Calculated properties

Crystal & Case & Theory & B–Cl distance [Å] & B–O distance [Å] & Cl–B–O interatomic angle [deg] \\
\hline
gaseous BCl(OiPr)⁺ & singlet, cation of: chloro(isopropoxo)boron & ωB97X-D3(BJ) & 1.641 & 1.222 & 178 \\